BaSr2Ti2SnO9 (space group P3m1, trigonal), biaxially strained by +1% in the (11-20) plane by rigid-ion Morse (force field) -> volume 12.9 Å³ per atom
fcc calcium (space group Fm-3m, cubic) by RPBE -> incompressibility 23 GPa; vs observed: bulk modulus 17.2 GPa (fcc, 298 K, annealed)
AgNi (space group P4/mmm, tetragonal), +2.4% uniaxial strain parallel to [001] by EAM (force field) -> volume 14.6 Å³ per atom
carobbiite (potassium fluoride), 2.5 GPa by DFT-r2SCAN (remark: doubtful) -> hole effective mass (harmonic mean over directions) 2.683 m_e